Simulation summary

The (10-11) surface of Cu2SnP2 in P-3m1 (8.8 Å film) was studied in HSE06, where its density of states within about 0.2 eV of the Fermi energy equals 0.319 states/eV per atom.

Within SevenNet-l3i5+D3(BJ) (machine-learned potential), selenium at the oxygen position (Se_O) (site 4 of 4) in La2ZnO4 in P-1, no. 2 (1/16 substitution) is found to have a ΔE_sub of 2.4 eV.

Within r2SCAN+rVV10, the (11-20) CaCuAs surface in P-6m2, no. 187 (film 8.1 angstroms in thickness) (remark: doubtful: the gap is so narrow that the bands may be crossed or inverted) is found to have a theoretical bandgap energy of 0.1 eV.

Within BEEF-vdW, the (110) surface of Ru4Pt3 in I4/mmm (9.5 Å film) (remark: doubtful: it includes the strain energy of another functional's geometry) is found to have an E_surf of 2.6 J/m².

Within r²SCAN, a neutral Sn-on-Zn antisite in Ca2ZnSn in P4/mmm (32-atom cell) is found to have a density of states within about 0.4 eV of the Fermi energy of 0.401 states/eV per atom.

Within LDA, the (10-10) surface of ScNb2B6 in P6/mmm (18.6 Å film) is found to have a density of states within about 0.2 eV of the Fermi energy of 0.228 states/eV per atom.

Ga2NP in P1, no. 1 was studied in r²SCAN, where its CBM effective mass equals 0.14 m_0.

The (110) surface of Mn4Co3Ni in P4/mmm (10.0 Å film) was studied in r2SCAN+rVV10, where its magnetic moment equals 2.4 μB/atom.

Within r2SCAN+SOC, the (100) surface of Nb2PdSi2 in P4/mbm (12.8 Å film) is found to have a density of states within about 0.2 eV of the Fermi energy of 0.662 states/eV per atom.

Neutral interstitial boron (B_i) in Ta2CN in P-6m2, no. 187 (32-atom host supercell, chemical potentials taken from the elemental phases) was studied in HSE06 (remark: doubtful: it includes the strain energy of another functional's geometry), where its ΔEf equals -2.3 eV.

Manganese at the nickel position (Mn_Ni) (5-fold site) in HfTi2Ni2Si3 in Pm, no. 6 (1/8 substitution) was studied in r²SCAN, where its ΔE_sub equals 0.4 eV.

Tellurium at the selenium position (Te_Se) (site 2 of 5) in TaSn4Se10 in P-3m1, no. 164 (1/30 substitution) was studied in rVV10, where its ΔE_sub equals 0.5 eV.

Within HSE06, the (001) surface of V3Cr2 in I4/mmm (7.3 Å film) is found to have a work function Φ of 4.0 eV.

Within PBEsol, YZnSbO in P4/nmm, no. 129 is found to have a formation energy per atom of -1.7 eV per atom.

The (110) surface of HfTiTe4 in Imma (11.0 Å film) was studied in HSE06, where its theoretical minimum direct energy gap equals 0.349 eV.

Within PET-MAD-S 1.6 (machine-learned potential), neutral silicon on the boron site (Si_B) in T2-Ta5B2Si (32-atom host supercell, chemical potentials taken from the elemental phases) is found to have a ΔEf of 0.6 eV.